PBE gives NaInCl4 (R-3m) (remark: doubtful) a hole mass (harmonic mean over directions) of 1.889 m_e. PBEsol gives D022 TaAl3 (I4/mmm) (remark: without LO-TO splitting) a highest zone-center phonon of 359 cm⁻¹. PBEsol predicts that trigonal BAlN2 (No. 156) has a lowest optical phonon at the zone centre (negative if imaginary) of 301.6 cm⁻¹, a mean electronic relative permittivity of 4.941, a long-wavelength refractive index (mean over directions) of 2.223 and a birefringence (extraordinary less ordinary index) of 0.007. r2SCAN gives Ag2CrO4 (Cmcm) (remark: without LO-TO splitting) a highest zone-center phonon of 883 cm⁻¹.